| compound | space group | theory | remark | formation energy [eV/atom] | measured |
|---|---|---|---|---|---|
| ordered InSe₀.₅S₀.₅ | #10 | DFT-LDA | doubtful: it relaxed to a cell whose proportions differ from the given one's by over 8% | -0.54 | - |
| Cs₂Li₂SeTe | #99 | HSE06 hybrid DFT | - | -1.23 | - |
| CsRbNa₂Se₂ | #99 | PET-MAD-S 1.6 (machine-learned potential) | - | -1.32 | - |
| In₃Al₅P₆Bi₂ | #160 | r²SCAN+rVV10 | doubtful: it includes the strain energy of another functional's geometry | -0.32 | - |
| W₅Ru₃ | #115 | r²SCAN+SOC | - | 0.13 | - |
| LiGePSe | #160 | HSE06 hybrid DFT | - | -0.52 | - |
| In₂HfBr₂I₄ | #12 | DFT (PBEsol) | - | -0.99 | - |
| Ca2GeO4 | Fddd | DFT (PBEsol) | - | -2.63 | - |
| CaPdRuSi₂ | #119 | MACE-MPA-0 (machine-learned potential) | - | -0.78 | - |
| FeRuSi₈ | #65 | DFT (PBEsol) | - | -0.24 | - |
| BaAl2Si2 | P-3m1 | DFT-LDA | - | -0.30 | - |
| Al₂BP₂As | #156 | DFT (PBEsol) | - | -0.27 | - |
| In₂Al₂As₃Sb | #160 | rev-vdW-DF2 | - | -0.26 | - |
| V₆C₃N₂ | #12 | WC | doubtful: it includes the strain energy of another functional's geometry | -0.98 | - |
| Sc₆InN₇ | #71 | DFT (PBEsol) | - | -1.73 | - |
| Al₄PAs₂Sb | #160 | DFT-LDA | - | -0.40 | - |
| Ir₄Bi₄TeSe₃ | #146 | mBEEF | - | -0.22 | - |
| CdAlInGeSbAs₃ | #1 | DFT (PBEsol) | - | -0.13 | - |
| ordered GaAs₀.₂₅Sb₀.₇₅ | #115 | DFT (PBEsol) | - | -0.14 | - |
| HfZrV₂Si₂ | #107 | PET-MAD-S 1.6 (machine-learned potential) | - | -0.78 | - |
| IrWO5 | I4mm | HSE06 hybrid DFT | doubtful | -1.13 | - |
| WTi₃N₄ | #156 | PET-OMat-S (machine-learned potential) | - | -1.09 | - |
| ZrNi₂Ge | #194 | DFT-LDA | - | -0.70 | - |
| AuInSe₄ | #12 | DFT (PBEsol) | - | -0.18 | - |
| Cu₂Si | #166 | r2SCAN meta-GGA | - | 0.04 | - |
| NbWTe4 | P2/m | r²SCAN+rVV10 | - | -0.21 | - |
| ZnHg₂S₃ | #9 | DFT (PBEsol) | - | -0.40 | - |
| Ag₂ZnSiSeS₃ | #1 | HSE06 hybrid DFT | - | -0.58 | - |
| Na3Li5S4 | Pm | r²SCAN+D3(BJ)-ATM | - | -1.41 | - |
| Ca₂SiO₄ | #55 | DFT (PBEsol) | - | -2.91 | Ca2SiO4 (β, P21/c): formation enthalpy = -2252 kJ/mol, or -3.334 eV/atom (298 K) |
| KIrS2 | R-3m | PET-OMat-S (machine-learned potential) | - | -0.43 | - |
| SnTaAsO₆ | #149 | DFT (PBEsol) | - | -1.87 | - |